{"compound": "hydroxyl-terminated MgO(111) slab (13.1 bridging OH/nm²) that has adsorbed 6.6 HCl/nm²", "system": "removal of one surface atom as MgCl2(g), 0.92 nm² supercell", "method": "r2SCAN+rVV10", "remark": "not checked against measurements; a rebuilt layer, which a real surface needn't reach; an upper bound", "E_removal (easiest site found, any ligands from the surface) [eV]": 3.07}